TiAlN2 (space group I41/amd), F trapped at a vacancy of Ti, F next to 2 Ti and 5 N and 1 Al, one Al atom moved from its own site to a site of Ti, including the vacancy's formation, F taken from F2 gas, removed Ti referred to the pure element | PBEsol on rescaled r2SCAN geometries (remark: not checked against measurements) | E_sol (no ZPE): 3.55 eV | zero-point-corrected dissolution energy (zero-point term from r²SCAN): 3.59 eV
amorphous H₁₂Si₁₀₈ (a-Si:H, 10 at.% H), one H2O molecule, most favorable site in one cell, center to nearest glass atom 2.69 Å before insertion, shortest contact after insertion 1.89 Å for H–H | PBE0-D3(BJ) on r2SCAN+rVV10 geometries (remark: not checked against measurements; a learned potential made the glass; for the intact gas, which may also react with the glass) | gas insertion energy E_ins (w.r.t. the free gas, negative for binding): -0.44 eV
Al1 Ni1 (space group Pm3̄m, no. 221), Br bound to the Al vacancy, Br coordination: 8 Ni + 6 Al, incl. E_f of the Al vacancy, μ_Br from Br₂(g), μ_Al from elemental Al | r²SCAN (remark: not checked against measurements) | E_sol (no ZPE): 4.58 eV | ZPE-corrected solution energy: 4.59 eV
amorphous Si4O5N2, one HCl molecule, at one cell's lowest site, centred 2.81 Å from the nearest atom of the undisturbed glass, closest contact H to O 1.69 Å | PBE0-D3(BJ) on r2SCAN+rVV10 geometries (remark: not checked against measurements; a learned potential made the glass; for the intact gas, which may also react with the glass) | gas insertion energy E_ins (w.r.t. the free gas, negative for binding): -0.21 eV
Al3 Ti1 (space group I4/mmm, no. 139), Pt dopant on a Ti site (Pt_{Ti}) | RPBE on r2SCAN geometries (remark: not checked against measurements) | defect formation energy of dissolved Pt, chemical potentials fixed by bulk Pt and bulk Ti: 0.09 eV
vitreous Al₃O₃N, one H2 molecule, lowest-energy site in one cell, centered 2.21 Å from the nearest atom of the pristine glass, shortest contact H–Al 2.21 Å | r2SCAN+rVV10 (remark: not checked against measurements; a learned potential made the glass; for the intact gas, which may also react with the glass) | gas insertion energy E_ins (w.r.t. the free gas, negative for binding): 0.35 eV | ZPE correction to the solution energy: 0.16 eV
Ni1 Si1 (space group Pnma, no. 62), Ga dopant on a Ni site (Ga_{Ni}), element-rich limits at μ_i = μ_i(pure element) or where a vacancy formation energy reaches zero, other compounds neglected | PBEsol on r2SCAN geometries (remark: not checked against measurements) | E_sol(Ga), Ni-rich, μ_Ga = E_bulk(Ga): 2.67 eV | E_sol(Ga), Si-rich, μ_Ga = E_bulk(Ga): 1.49 eV
Tl_i in CDO (SiCOH), CH3/Si = 2/3, +1 charge state, Fermi level at the middle of the gap, averaged over supercells using the most stable site in each | PBEsol on r2SCAN geometries (remark: not checked against measurements; the glass is a bond-switching model) | incorporation energy with respect to bulk Tl: 0.51 eV | formation energy with μ_Tl set to the energy of an isolated Tl atom: -1.88 eV
amorphous SiBCN with 8% H (modelled as Si28B24N54C8H10), one N2 molecule, at one cell's lowest site, centred 2.71 Å from the nearest atom of the undisturbed glass, closest contact N to H 2.45 Å | PBE0-D3(BJ) on r2SCAN+rVV10 geometries (remark: not checked against measurements; the glass is a bond-switching model; for the intact gas, which may also react with the glass) | gas insertion energy E_ins (w.r.t. the free gas, negative for binding): -0.19 eV
amorphous Y₂Si₂O₇ with one added Cu atom, +1 charge state, Fermi level at the middle of the gap, averaged over supercells using the most stable site in each | DD-PBE0 on r2SCAN geometries (remark: not checked against measurements; a learned potential made the glass; the glass settled further in some cells) | formation energy with μ_Cu set to the energy of an isolated Cu atom: -2.42 eV
H-free amorphous silicon oxycarbide with 9 at.% C (Si₄₂C₁₀O₆₄ model), one H2 molecule, lowest-energy site in one cell, centered 3.05 Å from the nearest atom of the pristine glass, shortest contact H–O 2.75 Å | PBE0-D3(BJ) on r2SCAN+rVV10 geometries (remark: not checked against measurements; the glass is a bond-switching model) | gas insertion energy E_ins (w.r.t. the free gas, negative for binding): -0.14 eV
Co (space group Fm3̄m, no. 225), C bound to a monovacancy, ferromagnetic state, 5-fold Co-coordinated C, including the cost of creating the vacancy, diamond as the carbon reference state | PBEsol on rescaled RPBE geometries (remark: not checked against measurements) | E_sol (no ZPE): 2.09 eV